DFT results

When the (100) surface of NbW (space group Cmmm) (9.6 Å film) is calculated with DFT-PBEsol, the electronic DOS in a window of about ±0.2 eV centered on the Fermi energy is 1.250 states/eV per atom. When the CoNiGeSi₃(112̄0) surface (space group R3m) (3.9-Å-thick slab) is calculated with r2SCAN+SOC, the electronic DOS in a window of about ±0.2 eV centered on the Fermi energy is 0.460 states/eV per atom. When an ultrathin sheet of ordered W₀.₅Mo₀.₅Te₂ (space group Pmn2₁) (1 layer thick) is calculated with optB88-vdW, the electronic DOS in a window of about ±0.2 eV centered on the Fermi energy is 0.189 states/eV per atom. We ran RPBE on the (0001) surface of Li3Ag (space group P63/mmc) (7.0 Å film) and found that its electronic DOS in a window of about ±0.2 eV centered on the Fermi energy is 0.522 states/eV per atom.